Calculated properties

IrV₃O₉ (iridium vanadium oxide) [C2/c] by r²SCAN+U => e⁻ polaron eff. mass 3.8 m₀
Li₁₆Nb₂ON₈ [R3̄] by r2SCAN => e⁻ polaron eff. mass 1.9 m₀, polaron effective mass m_p* (holes) 14 m₀
Mg₃AsP [P2₁/m] by r²SCAN+rVV10 and r²SCAN => e⁻ polaron eff. mass 0.54 m₀
monoclinic indium vanadate [C2/m] by r2SCAN => e⁻ polaron eff. mass 13 m₀, polaron effective mass m_p* (holes) 13 m₀
aluminum niobate [C2/m] by r2SCAN => e⁻ polaron eff. mass 5.1 m₀
AgAsO₄ [C2/c] by r2SCAN => e⁻ polaron eff. mass 6.6 m₀, polaron effective mass m_p* (holes) 7.2 m₀
HfP₂S₆ [Fdd2] by r²SCAN+rVV10 and r²SCAN => e⁻ polaron eff. mass 2.5 m₀, polaron effective mass m_p* (holes) 2.9 m₀
YSc₃(BO₃)₄ [P1̄] by r2SCAN => e⁻ polaron eff. mass 5.1 m₀
B-niobium pentoxide [C2/c] by r2SCAN => e⁻ polaron eff. mass 2.8 m₀, polaron effective mass m_p* (holes) 9.9 m₀
monoclinic zirconium molybdate [C2/c] by r2SCAN => e⁻ polaron eff. mass 3.8 m₀
CuAl₃P₂Se₂ [P4̄m2] by r2SCAN => e⁻ polaron eff. mass 0.50 m₀, polaron effective mass m_p* (holes) 1.3 m₀
ordered Mg₀.₅Cd₀.₅SiAs₂ [I4̄] by r2SCAN => e⁻ polaron eff. mass 0.29 m₀, polaron effective mass m_p* (holes) 0.35 m₀
BaBiCuSe₃ (barium bismuth copper selenide) [P2₁/m] by r²SCAN+rVV10 and r²SCAN => e⁻ polaron eff. mass 0.46 m₀
Ba2SrHf2O7 [I4/mmm] by r2SCAN => e⁻ polaron eff. mass 2.9 m₀
orthorhombic perovskite calcium zirconium sulfide by r2SCAN => e⁻ polaron eff. mass 0.75 m₀
Ga2GeO4 [Ama2] by r2SCAN => e⁻ polaron eff. mass 2.2 m₀
half-Heusler LuNiSb [F4̄3m] by r2SCAN => e⁻ polaron eff. mass 0.68 m₀
calcium pyroniobate [P2₁] by r2SCAN => e⁻ polaron eff. mass 6.4 m₀, Fröhlich polaron coupling constant for holes 6.71
foordite tin niobate by r2SCAN => e⁻ polaron eff. mass 5.2 m₀
chalcopyrite BeGeAs₂ by r2SCAN => e⁻ polaron eff. mass 0.36 m₀, polaron effective mass m_p* (holes) 0.33 m₀
rhodium vanadate [Cmcm] by r2SCAN => e⁻ polaron eff. mass 2.0 m₀, polaron effective mass m_p* (holes) 2.2 m₀
Ba3MgTaNbO9 [P3m1] by r2SCAN => e⁻ polaron eff. mass 2.0 m₀
LaCoSeO₆ [P312] by r²SCAN+U => e⁻ polaron eff. mass 3.2 m₀, polaron effective mass m_p* (holes) 12 m₀
Ca₈N₄S [F4̄3m] by r2SCAN => e⁻ polaron eff. mass 2.0 m₀, polaron effective mass m_p* (holes) 4.7 m₀